Relaxed structures from a DFT study of the reaction AlCl3(g) → AlCl2* + Cl* (dissociative adsorption; the two halves go to the two atoms of one dimer) at whichever two nearby dimer atoms give the lowest path (bare Si and bare Si) on clean Si(001)-2×1

They can include metastable forms, forms that only their symmetry keeps from distorting, and reference structures, such as a clean host or a free molecule. Many lattices were held, and may come from another functional. Learned potentials proposed many of the starting structures, and made any amorphous part.

A slab (1 Al, 3 Cl, 32 H and 112 Si atoms), relaxed in r2SCAN+rVV10 with the first 64 atoms held:
148
Lattice="15.3748 0 0 0 15.3748 0 0 0 25" pbc="T T F"
H 1.922 0.789 6
H 5.766 0.789 6
H 9.609 0.789 6
H 13.453 0.789 6
H 1.922 3.055 6
H 5.766 3.055 6
H 9.609 3.055 6
H 13.453 3.055 6
H 1.922 4.633 6
H 5.766 4.633 6
H 9.609 4.633 6
H 13.453 4.633 6
H 1.922 6.899 6
H 5.766 6.899 6
H 9.609 6.899 6
H 13.453 6.899 6
H 1.922 8.476 6
H 5.766 8.476 6
H 9.609 8.476 6
H 13.453 8.476 6
H 1.922 10.742 6
H 5.766 10.742 6
H 9.609 10.742 6
H 13.453 10.742 6
H 1.922 12.32 6
H 5.766 12.32 6
H 9.609 12.32 6
H 13.453 12.32 6
H 1.922 14.586 6
H 5.766 14.586 6
H 9.609 14.586 6
H 13.453 14.586 6
Si 1.922 1.922 6.968
Si 5.766 1.922 6.968
Si 9.609 1.922 6.968
Si 13.453 1.922 6.968
Si 1.922 5.766 6.968
Si 5.766 5.766 6.968
Si 9.609 5.766 6.968
Si 13.453 5.766 6.968
Si 1.922 9.609 6.968
Si 5.766 9.609 6.968
Si 9.609 9.609 6.968
Si 13.453 9.609 6.968
Si 1.922 13.453 6.968
Si 5.766 13.453 6.968
Si 9.609 13.453 6.968
Si 13.453 13.453 6.968
Si 0 1.922 8.327
Si 3.844 1.922 8.327
Si 7.687 1.922 8.327
Si 11.531 1.922 8.327
Si 0 5.766 8.327
Si 3.844 5.766 8.327
Si 7.687 5.766 8.327
Si 11.531 5.766 8.327
Si 0 9.609 8.327
Si 3.844 9.609 8.327
Si 7.687 9.609 8.327
Si 11.531 9.609 8.327
Si 0 13.453 8.327
Si 3.844 13.453 8.327
Si 7.687 13.453 8.327
Si 11.531 13.453 8.327
Si 15.308 0 9.681
Si 3.9 3.843 9.68
Si 7.667 3.848 9.689
Si 11.586 3.848 9.689
Si 15.358 3.844 9.683
Si 3.856 7.684 9.677
Si 7.628 7.687 9.678
Si 11.565 7.681 9.67
Si 15.319 7.686 9.677
Si 3.901 11.535 9.674
Si 7.675 11.529 9.689
Si 11.603 11.535 9.676
Si 15.363 11.534 9.679
Si 3.861 15.373 9.688
Si 7.623 15.373 9.688
Si 11.535 15.373 9.694
Si 1.888 0.001 10.936
Si 1.949 3.846 10.943
Si 1.893 7.689 10.938
Si 9.6 7.681 10.911
Si 1.951 11.539 10.936
Si 9.656 11.546 10.939
Si 9.631 3.85 10.961
Si 9.566 15.359 10.964
Si 5.785 3.834 11.139
Si 13.481 3.839 11.137
Si 5.733 7.682 11.124
Si 13.435 7.688 11.132
Si 5.782 11.544 11.126
Si 13.49 11.54 11.131
Si 13.42 15.371 11.14
Si 5.738 15.364 11.15
Si 9.655 9.593 12.212
Si 1.915 1.921 12.262
Si 9.597 1.922 12.278
Si 1.921 5.769 12.267
Si 9.598 5.794 12.279
Si 1.93 9.616 12.253
Si 9.584 13.44 12.308
Si 1.916 13.458 12.265
Si 13.452 1.919 12.548
Si 5.734 5.762 12.535
Si 13.473 5.765 12.536
Si 5.735 9.614 12.504
Si 13.481 9.615 12.526
Si 5.754 1.915 12.555
Si 5.768 13.444 12.57
Si 13.446 13.452 12.55
Si 7.812 9.578 13.624
Si 0.104 1.816 13.799
Si 7.776 1.792 13.818
Si 3.724 2.022 13.801
Si 11.42 2.009 13.795
Si 3.725 5.663 13.808
Si 11.447 5.661 13.792
Si 7.75 5.822 13.792
Si 0.113 5.88 13.807
Si 0.122 9.504 13.789
Si 3.732 9.713 13.788
Si 11.466 9.757 13.78
Si 3.728 13.342 13.801
Si 11.423 13.325 13.812
Si 7.793 13.484 13.844
Si 0.1 13.559 13.798
Si 0.987 3.846 14.534
Si 8.675 3.812 14.549
Si 10.695 7.722 14.536
Si 0.994 11.534 14.526
Si 10.541 15.348 14.536
Si 2.839 15.367 14.541
Si 2.865 7.694 14.561
Si 8.529 11.455 14.83
Si 8.371 7.751 15.013
Si 10.903 3.841 15.232
Si 8.322 15.342 15.244
Si 0.613 -0.001 15.258
Si 3.209 3.84 15.254
Si 0.621 7.697 15.272
Si 3.214 11.523 15.25
Si 10.91 11.518 15.287
Cl 7.556 10.999 16.817
Cl 5.251 8.335 16.932
Al 7.355 8.643 17.065
Cl 8.229 8.309 18.939

A slab (1 Al, 3 Cl, 32 H and 112 Si atoms), relaxed in r2SCAN+rVV10 with the first 64 atoms held:
148
Lattice="15.3748 0 0 0 15.3748 0 0 0 25" pbc="T T F"
H 1.922 0.789 6
H 5.766 0.789 6
H 9.609 0.789 6
H 13.453 0.789 6
H 1.922 3.055 6
H 5.766 3.055 6
H 9.609 3.055 6
H 13.453 3.055 6
H 1.922 4.633 6
H 5.766 4.633 6
H 9.609 4.633 6
H 13.453 4.633 6
H 1.922 6.899 6
H 5.766 6.899 6
H 9.609 6.899 6
H 13.453 6.899 6
H 1.922 8.476 6
H 5.766 8.476 6
H 9.609 8.476 6
H 13.453 8.476 6
H 1.922 10.742 6
H 5.766 10.742 6
H 9.609 10.742 6
H 13.453 10.742 6
H 1.922 12.32 6
H 5.766 12.32 6
H 9.609 12.32 6
H 13.453 12.32 6
H 1.922 14.586 6
H 5.766 14.586 6
H 9.609 14.586 6
H 13.453 14.586 6
Si 1.922 1.922 6.968
Si 5.766 1.922 6.968
Si 9.609 1.922 6.968
Si 13.453 1.922 6.968
Si 1.922 5.766 6.968
Si 5.766 5.766 6.968
Si 9.609 5.766 6.968
Si 13.453 5.766 6.968
Si 1.922 9.609 6.968
Si 5.766 9.609 6.968
Si 9.609 9.609 6.968
Si 13.453 9.609 6.968
Si 1.922 13.453 6.968
Si 5.766 13.453 6.968
Si 9.609 13.453 6.968
Si 13.453 13.453 6.968
Si 0 1.922 8.327
Si 3.844 1.922 8.327
Si 7.687 1.922 8.327
Si 11.531 1.922 8.327
Si 0 5.766 8.327
Si 3.844 5.766 8.327
Si 7.687 5.766 8.327
Si 11.531 5.766 8.327
Si 0 9.609 8.327
Si 3.844 9.609 8.327
Si 7.687 9.609 8.327
Si 11.531 9.609 8.327
Si 0 13.453 8.327
Si 3.844 13.453 8.327
Si 7.687 13.453 8.327
Si 11.531 13.453 8.327
Si 15.31 0.001 9.68
Si 3.903 3.846 9.68
Si 15.352 3.843 9.687
Si 7.675 3.854 9.693
Si 11.58 3.851 9.697
Si 3.864 7.682 9.682
Si 7.629 7.685 9.678
Si 11.566 7.676 9.668
Si 15.33 7.683 9.67
Si 3.892 11.535 9.672
Si 7.648 11.53 9.667
Si 11.589 11.541 9.674
Si 15.357 11.535 9.681
Si 3.867 15.372 9.695
Si 7.642 15.37 9.696
Si 11.542 15.37 9.695
Si 1.888 0.003 10.938
Si 1.949 3.845 10.939
Si 1.9 7.691 10.939
Si 9.601 7.677 10.91
Si 1.946 11.535 10.94
Si 9.616 11.561 10.9
Si 9.629 3.873 10.985
Si 9.586 15.352 10.986
Si 13.428 -0.001 11.141
Si 13.474 3.831 11.149
Si 5.79 3.85 11.138
Si 5.741 7.683 11.136
Si 13.446 7.673 11.113
Si 5.771 11.532 11.121
Si 13.478 11.547 11.128
Si 5.756 15.357 11.157
Si 9.627 9.621 12.146
Si 1.915 1.924 12.266
Si 9.652 1.926 12.276
Si 1.924 5.768 12.262
Si 9.586 5.821 12.331
Si 1.938 9.613 12.264
Si 9.586 13.415 12.319
Si 1.905 13.458 12.264
Si 5.741 1.924 12.536
Si 13.478 5.764 12.539
Si 5.754 9.613 12.516
Si 13.507 9.601 12.487
Si 13.438 1.912 12.567
Si 5.751 5.766 12.562
Si 5.76 13.428 12.572
Si 13.433 13.457 12.556
Si 7.847 9.61 13.61
Si 11.46 9.653 13.65
Si 0.099 1.815 13.805
Si 7.775 1.906 13.772
Si 11.404 1.905 13.826
Si 3.725 2.034 13.804
Si 3.725 5.664 13.808
Si 11.472 5.652 13.83
Si 0.12 5.876 13.805
Si 0.121 9.496 13.788
Si 3.747 9.723 13.806
Si 3.718 13.34 13.797
Si 11.396 13.464 13.805
Si 0.088 13.569 13.798
Si 7.748 5.865 13.876
Si 7.765 13.3 13.885
Si 2.852 -0.001 14.534
Si 0.991 3.84 14.538
Si 2.862 7.702 14.548
Si 10.617 7.679 14.506
Si 0.973 11.539 14.515
Si 8.746 3.869 14.569
Si 8.754 15.308 14.566
Si 10.785 11.49 14.958
Si 8.347 7.819 15.094
Si 8.382 11.349 15.115
Si 10.959 3.799 15.207
Si 3.185 11.533 15.249
Si 10.958 15.361 15.164
Si 0.629 0.001 15.258
Si 3.216 3.847 15.269
Si 0.629 7.694 15.268
Al 7.683 9.609 16.825
Cl 11.692 11.383 16.821
Cl 5.561 9.364 16.88
Cl 8.671 9.585 18.681

A slab (1 Al, 3 Cl, 32 H and 112 Si atoms), relaxed in r2SCAN+rVV10 with the first 64 atoms held:
148
Lattice="15.3748 0 0 0 15.3748 0 0 0 25" pbc="T T F"
H 1.922 0.789 6
H 5.766 0.789 6
H 9.609 0.789 6
H 13.453 0.789 6
H 1.922 3.055 6
H 5.766 3.055 6
H 9.609 3.055 6
H 13.453 3.055 6
H 1.922 4.633 6
H 5.766 4.633 6
H 9.609 4.633 6
H 13.453 4.633 6
H 1.922 6.899 6
H 5.766 6.899 6
H 9.609 6.899 6
H 13.453 6.899 6
H 1.922 8.476 6
H 5.766 8.476 6
H 9.609 8.476 6
H 13.453 8.476 6
H 1.922 10.742 6
H 5.766 10.742 6
H 9.609 10.742 6
H 13.453 10.742 6
H 1.922 12.32 6
H 5.766 12.32 6
H 9.609 12.32 6
H 13.453 12.32 6
H 1.922 14.586 6
H 5.766 14.586 6
H 9.609 14.586 6
H 13.453 14.586 6
Si 1.922 1.922 6.968
Si 5.766 1.922 6.968
Si 9.609 1.922 6.968
Si 13.453 1.922 6.968
Si 1.922 5.766 6.968
Si 5.766 5.766 6.968
Si 9.609 5.766 6.968
Si 13.453 5.766 6.968
Si 1.922 9.609 6.968
Si 5.766 9.609 6.968
Si 9.609 9.609 6.968
Si 13.453 9.609 6.968
Si 1.922 13.453 6.968
Si 5.766 13.453 6.968
Si 9.609 13.453 6.968
Si 13.453 13.453 6.968
Si 0 1.922 8.327
Si 3.844 1.922 8.327
Si 7.687 1.922 8.327
Si 11.531 1.922 8.327
Si 0 5.766 8.327
Si 3.844 5.766 8.327
Si 7.687 5.766 8.327
Si 11.531 5.766 8.327
Si 0 9.609 8.327
Si 3.844 9.609 8.327
Si 7.687 9.609 8.327
Si 11.531 9.609 8.327
Si 0 13.453 8.327
Si 3.844 13.453 8.327
Si 7.687 13.453 8.327
Si 11.531 13.453 8.327
Si 15.307 0.001 9.678
Si 3.907 3.844 9.682
Si 15.358 3.843 9.686
Si 7.675 3.851 9.698
Si 11.584 3.851 9.695
Si 3.86 7.683 9.678
Si 7.626 7.684 9.678
Si 11.566 7.676 9.669
Si 15.326 7.683 9.672
Si 3.899 11.536 9.674
Si 7.656 11.533 9.675
Si 11.601 11.539 9.667
Si 15.366 11.535 9.68
Si 3.865 15.372 9.692
Si 7.626 15.372 9.694
Si 11.529 15.372 9.698
Si 1.887 0.003 10.934
Si 1.953 3.847 10.94
Si 1.897 7.693 10.938
Si 9.6 7.671 10.908
Si 1.953 11.537 10.942
Si 9.639 11.565 10.898
Si 9.636 3.867 10.983
Si 9.565 15.357 10.985
Si 13.419 0.002 11.135
Si 5.792 3.841 11.148
Si 13.479 3.836 11.144
Si 5.734 7.683 11.13
Si 13.442 7.671 11.119
Si 5.775 11.541 11.129
Si 13.486 11.539 11.121
Si 5.743 15.358 11.16
Si 9.624 9.619 12.142
Si 1.917 1.923 12.261
Si 9.596 1.928 12.29
Si 1.921 5.771 12.262
Si 9.584 5.813 12.326
Si 1.936 9.614 12.265
Si 9.538 13.418 12.312
Si 1.909 13.461 12.265
Si 13.473 5.76 12.547
Si 5.748 9.611 12.508
Si 13.505 9.601 12.495
Si 13.452 13.453 12.538
Si 5.753 1.917 12.554
Si 13.449 1.916 12.557
Si 5.742 5.768 12.553
Si 5.772 13.434 12.583
Si 7.838 9.614 13.6
Si 11.451 9.644 13.655
Si 0.106 1.816 13.803
Si 7.772 1.809 13.82
Si 3.725 2.028 13.802
Si 11.416 2.006 13.814
Si 11.459 5.637 13.831
Si 3.723 5.665 13.808
Si 0.119 5.878 13.808
Si 0.121 9.496 13.792
Si 3.747 9.72 13.805
Si 3.724 13.344 13.798
Si 11.411 13.384 13.769
Si 0.094 13.568 13.799
Si 7.738 5.861 13.857
Si 7.782 13.406 13.893
Si 0.997 3.843 14.535
Si 10.604 7.666 14.5
Si 0.978 11.537 14.517
Si 2.847 15.37 14.54
Si 8.655 3.833 14.571
Si 2.859 7.701 14.552
Si 10.489 15.373 14.555
Si 10.713 11.462 14.963
Si 8.338 7.815 15.08
Si 8.312 11.386 15.088
Si 3.191 11.533 15.246
Si 8.281 15.333 15.219
Si 0.619 0.002 15.26
Si 3.218 3.843 15.264
Si 10.886 3.826 15.253
Si 0.626 7.694 15.273
Al 7.665 9.625 16.795
Cl 11.651 11.403 16.811
Cl 5.55 9.325 16.873
Cl 8.677 9.592 18.639

A slab (1 Al, 3 Cl, 32 H and 112 Si atoms), relaxed in r2SCAN+rVV10 with the first 64 atoms held:
148
Lattice="15.3748 0 0 0 15.3748 0 0 0 25" pbc="T T F"
H 1.922 0.789 6
H 5.766 0.789 6
H 9.609 0.789 6
H 13.453 0.789 6
H 1.922 3.055 6
H 5.766 3.055 6
H 9.609 3.055 6
H 13.453 3.055 6
H 1.922 4.633 6
H 5.766 4.633 6
H 9.609 4.633 6
H 13.453 4.633 6
H 1.922 6.899 6
H 5.766 6.899 6
H 9.609 6.899 6
H 13.453 6.899 6
H 1.922 8.476 6
H 5.766 8.476 6
H 9.609 8.476 6
H 13.453 8.476 6
H 1.922 10.742 6
H 5.766 10.742 6
H 9.609 10.742 6
H 13.453 10.742 6
H 1.922 12.32 6
H 5.766 12.32 6
H 9.609 12.32 6
H 13.453 12.32 6
H 1.922 14.586 6
H 5.766 14.586 6
H 9.609 14.586 6
H 13.453 14.586 6
Si 1.922 1.922 6.968
Si 5.766 1.922 6.968
Si 9.609 1.922 6.968
Si 13.453 1.922 6.968
Si 1.922 5.766 6.968
Si 5.766 5.766 6.968
Si 9.609 5.766 6.968
Si 13.453 5.766 6.968
Si 1.922 9.609 6.968
Si 5.766 9.609 6.968
Si 9.609 9.609 6.968
Si 13.453 9.609 6.968
Si 1.922 13.453 6.968
Si 5.766 13.453 6.968
Si 9.609 13.453 6.968
Si 13.453 13.453 6.968
Si 0 1.922 8.327
Si 3.844 1.922 8.327
Si 7.687 1.922 8.327
Si 11.531 1.922 8.327
Si 0 5.766 8.327
Si 3.844 5.766 8.327
Si 7.687 5.766 8.327
Si 11.531 5.766 8.327
Si 0 9.609 8.327
Si 3.844 9.609 8.327
Si 7.687 9.609 8.327
Si 11.531 9.609 8.327
Si 0 13.453 8.327
Si 3.844 13.453 8.327
Si 7.687 13.453 8.327
Si 11.531 13.453 8.327
Si 3.86 0 9.692
Si 7.62 0 9.681
Si 11.54 0 9.683
Si 15.31 0 9.68
Si 3.917 3.847 9.692
Si 7.665 3.847 9.696
Si 11.571 3.84 9.675
Si 15.363 3.842 9.68
Si 3.881 7.687 9.681
Si 7.63 7.687 9.678
Si 11.551 7.687 9.665
Si 15.318 7.687 9.669
Si 3.915 11.527 9.693
Si 7.663 11.529 9.696
Si 11.57 11.535 9.676
Si 15.363 11.533 9.68
Si 9.571 0.002 10.937
Si 1.959 3.84 10.943
Si 1.907 7.686 10.912
Si 9.589 7.688 10.918
Si 1.958 11.532 10.945
Si 1.885 15.372 10.943
Si 9.627 3.849 10.961
Si 9.624 11.532 10.959
Si 13.469 3.816 11.098
Si 13.43 7.688 11.106
Si 13.469 11.558 11.098
Si 13.422 15.373 11.13
Si 5.74 0 11.152
Si 5.796 3.861 11.179
Si 5.753 7.686 11.153
Si 5.793 11.514 11.179
Si 1.933 5.781 12.247
Si 1.927 9.591 12.248
Si 9.643 9.593 12.249
Si 1.917 1.921 12.274
Si 9.605 1.916 12.273
Si 9.651 5.787 12.255
Si 1.915 13.45 12.278
Si 9.601 13.464 12.275
Si 13.444 1.915 12.533
Si 13.421 5.733 12.463
Si 13.42 9.642 12.465
Si 13.444 13.457 12.535
Si 5.777 1.923 12.572
Si 5.781 5.802 12.606
Si 5.772 9.571 12.605
Si 5.772 13.452 12.571
Si 11.444 5.734 13.749
Si 0.056 5.81 13.685
Si 0.053 9.546 13.69
Si 11.436 9.65 13.737
Si 0.086 1.806 13.797
Si 7.808 1.809 13.832
Si 3.735 2.02 13.807
Si 11.43 2.021 13.797
Si 3.701 5.703 13.847
Si 7.873 5.843 13.822
Si 7.864 9.534 13.814
Si 3.694 9.672 13.849
Si 3.732 13.347 13.811
Si 11.427 13.361 13.798
Si 0.086 13.551 13.801
Si 7.799 13.579 13.829
Si 0.962 3.831 14.529
Si 8.765 3.815 14.538
Si 0.952 11.522 14.548
Si 8.746 11.568 14.521
Si 2.837 15.371 14.544
Si 10.541 0.003 14.553
Si 2.741 7.685 14.681
Si 11.236 7.697 15.033
Si 0.32 7.675 15.102
Si 8.739 7.693 15.092
Si 3.185 3.843 15.247
Si 10.979 3.882 15.195
Si 10.952 11.497 15.174
Si 8.317 0.004 15.299
Si 3.182 11.526 15.258
Si 0.609 15.368 15.251
Al 13.34 7.838 16.546
Cl 7.886 7.691 16.984
Cl 13.61 9.844 17.214
Cl 13.48 6.233 17.912
